Within BLYP, NbHf2CrN4 in C2/m, #12 (at the lattice parameters of CrTi2NbN4) is found to have a DOS within ~0.2 eV of EF of 0.399 states/eV per atom, a spin polarisation near the Fermi level of 5.59 % and a maximum spin magnetic moment on a single atom of 1.103 μ_B.

CsVS2O8 in C2/m was studied in r2SCAN, where its average volume per atom equals 15.4 Å³ per atom.